Calculated properties

Within rev-vdW-DF2//r²SCAN+rVV10, the reaction Si-H* + SiCl4 → Si-SiCl3* + HCl on Si(110), with one H on each top Si atom (1.25 nm² cell) (remark: not checked against measurements) is found to have a reaction energy to the adsorbed products, relative to the separated reactants of 0.43 eV, a reaction energy including product desorption, relative to the separated reactants of 0.64 eV and an E_des of the gaseous product of 0.21 eV. Within rev-vdW-DF2//r²SCAN+rVV10, the reaction O-H* + O-SiH2(NHtBu)* → (O)2SiH2* + tBuNH2 (later ligand exchange; following O-H* + SiH2(NHtBu)2 → O-SiH2(NHtBu)* + tBuNH2; the grafted Si is bonded to one O of the surface) on amorphous SiO₂ with an areal OH density of 4.1 groups/nm² (cell cross-section 1.45 nm² parallel to the surface) (remark: not checked against measurements; one patch of a glass that a learned potential made) is found to have a reaction energy to separated products at the most favourable site found of 0.29 eV. Within optB88-vdW//rev-vdW-DF2, the transfer of one hydrogen atom from adsorbed MoO₂(NH₃) to the Mo/N-terminated β-Mo₂N(001) surface to leave adsorbed MoO₂(NH₂) (remark: this method puts whole depositions too far uphill) is found to have a reaction energy for separately adsorbed reactants and products of -0.35 eV. The reaction C7H5O* + H2 → benzaldehyde + H* at a full inhibitor layer of benzaldehyde (bound by benzaldehyde → C7H5O* + ½ H2; 2.0 per nm²) on bare (110) face of tungsten (cell footprint 1.48 nm²) was studied in optB88-vdW//r²SCAN+rVV10 (remark: r2SCAN+rVV10 missed its lab check on layers' densities and losses), where its reaction energy to the adsorbed products, relative to the separated reactants equals -0.79 eV, its reaction energy including product desorption, relative to the separated reactants equals 3.14 eV and its E_des of the gaseous product equals 3.94 eV. Within r²SCAN+rVV10, the reaction Si-CH3 + NH3 → Si-NH2 + CH4 of one molecule with one Si-CH3 bond in hydrogenated amorphous silicon carbon nitride (SiCN:H) with 39 at.% H (model composition Si₃₆N₂₂C₂₈H₅₄) (averaged over 3 representative bonds) (remark: this method missed its lab check on reaction energies; the glass is a bond-switching model) is found to have a reaction energy ΔE (from the isolated molecule and bare glass, byproduct released as gas, negative if favorable) of -0.76 eV. the fragmentation of Si(CH₃)₃(OC(CH₃)(CHC(CH₃)(O))) adsorbed on Ru(0001) into the surface species Si(CH₃)₃ and 2,4-pentanedionate (acac: acetylacetonate) was studied in rev-vdW-DF2 (remark: not checked against measurements), where its reaction energy for separately adsorbed reactants and products equals -0.14 eV. the bond scission of adsorbed CH₂OH that gives CH₂* and OH* on Si-terminated WSi₂(112) with the tetragonal crystal structure was studied in optB88-vdW//rev-vdW-DF2 (remark: not checked against measurements; the surface itself rearranges), where its reaction energy for separately adsorbed reactants and products equals -1.46 eV. Within optB88-vdW//rev-vdW-DF2, the H-elimination step cyclo[C(CCH₃)CCHCHCH]* → cyclo[C(CCH₃)CCCHCH]* + H* on a NiSi(111) slab with Ni/Si termination (remark: not checked against measurements) is found to have a reaction energy for separately adsorbed reactants and products of -0.50 eV. Within optB88-vdW//rev-vdW-DF2, the reaction MoOBr2* → MoBr2* + O* on Mo(111) (remark: this method puts whole depositions too far uphill) is found to have a reaction energy for separately adsorbed reactants and products of -0.03 eV. the surface reaction C₂H₂(ads) + O(ads) → CHC(ads) + OH(ads) on Pt(111) was studied in optB88-vdW//rev-vdW-DF2 (remark: not checked against measurements), where its reaction energy for separately adsorbed reactants and products equals 0.74 eV. The reaction SnCl4 → SnCl3* + Cl* on bare Ge(100), with buckled dimers (p(2×2)) (1.28 nm² cell) was studied in HSE06-D3(BJ)//r²SCAN+rVV10 (remark: not checked against measurements), where its reaction energy to the adsorbed products, relative to the separated reactants equals -2.76 eV. Within rev-vdW-DF2//r²SCAN+rVV10, the reaction Mo(CO)6 → MoC6O6(NH2)* (in which the surface's Si-N bond parts, with what it took from the surface in brackets) at a full inhibitor layer of trichloro(propyl)silane (bound by Si(nPr)Cl3 + H* → SiC3H7Cl2* + HCl; 2.6 per nm²) on a-Si₃N₄ with an areal density of 4.3 per nm² for NH₂ and 4.3 per nm² for NH (cell footprint 1.16 nm²) (remark: not checked against measurements; its edge-sharing tetrahedra may be unusually reactive; one patch of a glass that a learned potential made; the slab has a lower form) is found to have a reaction energy to the adsorbed products, relative to the separated reactants of 1.53 eV. Within HSE06-D3(BJ)//r²SCAN+rVV10, the reaction [C2H3O2]* + Ru(tmm)(CO)3 → [C2H3O2]Ru(tmm)(CO)2* + CO (Ru(tmm)(CO)3 = tricarbonyl(trimethylenemethane)ruthenium) at a full inhibitor layer of acetic acid (bound by AcOH + OH* → C2H3O2* + H2O; 3.4 per nm²) on OH-terminated a-WO₃ (4.1 OH/nm²) as a model for tungsten native oxide (cell footprint 1.46 nm²) (remark: not checked against measurements; one patch of a glass that a learned potential made) is found to have a reaction energy to the adsorbed products, relative to the separated reactants of 0.79 eV and a reaction energy including product desorption, relative to the separated reactants of 0.95 eV. Within optB88-vdW//rev-vdW-DF2, Ru–ring bond cleavage on Al-terminated RuAl(100) (Ru(cyclo[C(CHCH₃)CHCHCHCH])* → Ru* + cyclo[C(CHCH₃)CHCHCHCH]*) (remark: this method puts whole depositions too far uphill) is found to have a reaction energy for separately adsorbed reactants and products of 0.46 eV. CH₂CH(O)CHCH(a) → CH₂CH(O)CHC(a) + H(a) on the Ir(111) facet was studied in rev-vdW-DF2 (remark: not checked against measurements), where its reaction energy for separately adsorbed reactants and products equals -0.38 eV. Within optB88-vdW//rev-vdW-DF2, hydrogen transfer to the surface (SiH₃Cl* → SiH₂Cl* + H*) on Si-terminated C54-TiSi₂(111) with an initial Cl adatom density of 10.3 nm⁻² (1.36 nm² of surface per periodic cell) (remark: not checked against measurements; the surface itself rearranges; the layer rearranges into a lower form than its reference; an adsorbed state may be short-lived; the layer has a lower arrangement that the search missed; may include a further rebuilding of the surface) is found to have a reaction energy for separately adsorbed reactants and products of -0.13 eV. Within RPBE//rev-vdW-DF2, SiH₃Cl(a) → SiH₂Cl(a) + H(a) on the Cu(111) facet (remark: not checked against measurements) is found to have a reaction energy for separately adsorbed reactants and products of -0.45 eV. the dissociation of adsorbed HCO into adsorbed CO and adsorbed H on the Ru/Si-terminated (110) surface of CsCl-type RuSi was studied in optB88-vdW//rev-vdW-DF2 (remark: not checked against measurements), where its reaction energy for separately adsorbed reactants and products equals -0.93 eV. Within optB88-vdW//rev-vdW-DF2, the reaction SiF* + H* → HF* + Si* on Rh(211) (remark: not checked against measurements) is found to have a reaction energy for separately adsorbed reactants and products of 1.65 eV. the reaction SiH₄* + I* → SiH₃* + HI* on Si-terminated tetragonal MoSi₂(112) was studied in rev-vdW-DF2 (remark: not checked against measurements), where its reaction energy for separately adsorbed reactants and products equals 0.70 eV. the reaction SiHCH3* → CH3* + SiH* on Co/Si-terminated CoSi(100) was studied in RPBE//rev-vdW-DF2 (remark: not checked against measurements), where its reaction energy for separately adsorbed reactants and products equals 0.65 eV. The reaction Ru(PhEt)(Et-chd) → Ru(PhEt)* + Et-chd (Ru(PhEt)(Et-chd) = (1-ethyl-1,4-cyclohexadiene)(ethylbenzene)ruthenium) on AlN(0001), with NH2 on three in four of the top Al atoms and NH3 on the rest (1.00 nm² cell) was studied in rev-vdW-DF2//r²SCAN+rVV10 (remark: not checked against measurements; the polar slab has an unscreened field; the product isn't quite the equation's), where its reaction energy including product desorption, relative to the separated reactants equals 1.73 eV. The reaction [C6H6N]* + MoCl5 → Cl* + [C6H6N]MoCl4 at a full inhibitor layer of aniline (bound by aniline + OH* → C6H6N* + H2O; 2.7 per nm²), less one molecule per cell, on a-MoO₃ with 4.1 OH/nm² (Mo native oxide model) (cell footprint 1.46 nm²) was studied in optB88-vdW//r²SCAN+rVV10 (remark: not checked against measurements; one patch of a glass that a learned potential made), where its reaction energy including product desorption, relative to the separated reactants equals 0.11 eV. the reaction Al(N(CH3)2)Br* → AlBr* + N(CH3)2* on Al-terminated Al3Ti(110) was studied in optB88-vdW//rev-vdW-DF2 (remark: this method puts whole depositions too far uphill), where its reaction energy for separately adsorbed reactants and products equals 0.46 eV. Within RPBE//rev-vdW-DF2, HCHO(ads) → CH₂(ads) + O(ads) on Si-terminated IrSi(011) (axes b < a < c) (remark: not checked against measurements) is found to have a reaction energy for separately adsorbed reactants and products of 0.44 eV. the loss of one H atom from adsorbed CHCHN to the Al/Ni-terminated NiAl(110) surface, leaving CCHN* and H* was studied in rev-vdW-DF2 (remark: not checked against measurements), where its reaction energy for separately adsorbed reactants and products equals 0.50 eV. Within RPBE//rev-vdW-DF2, SiBrCl₂(ads) → SiBrCl(ads) + Cl(ads) on Si-terminated TaSi₂(10-12) (remark: not checked against measurements) is found to have a reaction energy for separately adsorbed reactants and products of -0.22 eV. The reaction Cl* + H* → HCl(g) (recombinative desorption) at the two atoms of one dimer (Si-Cl and Ge-H) on otherwise H-covered Si(001)-2×1 (2.36 nm² cell) was studied in rev-vdW-DF2//r²SCAN+rVV10 (remark: not checked against measurements), where its energy of reaction to the separated products equals 2.38 eV. Within optB88-vdW//rev-vdW-DF2, SiI₂N(CH₃)₂(ads) → SiIN(CH₃)₂(ads) + I(ads) on TiSi(210) (Si termination, b < c < a setting) (remark: not checked against measurements) is found to have a reaction energy for separately adsorbed reactants and products of -0.24 eV. the reaction Ti(NH2)CpCl3* → TiCp(NH)Cl3* + H* on N/Ti-terminated TiN(100) was studied in rev-vdW-DF2 (remark: this method puts whole depositions too far uphill), where its reaction energy for separately adsorbed reactants and products equals 0.71 eV. the reaction CH3CH2CH2* → CH3CH2CH* + H* on Si-terminated NiSi2(111) was studied in RPBE//rev-vdW-DF2 (remark: not checked against measurements), where its reaction energy for separately adsorbed reactants and products equals 1.20 eV. The reaction [C4H10O3P]H* + Hf(NMe2)4 → [C4H10O3P]Hf(NMe2)3* + HNMe2 (Hf(NMe2)4 = tetrakis(dimethylamido)hafnium) at a full inhibitor layer of butylphosphonic acid (bound by BuPO3H2 + OH* → PC4H10O3* + H2O; 4.5 per nm²) on hydroxylated (-111) surface of monoclinic ZrO₂, with 4.5 bridging OH groups per nm² (cell footprint 1.33 nm²) was studied in optB88-vdW//r²SCAN+rVV10 (remark: not checked against measurements; a product has no bond to the surface, and might desorb; other bonds change too; the reference layer relaxed to a lower form; the separated products may be too high), where its reaction energy including product desorption, relative to the separated reactants equals -1.02 eV.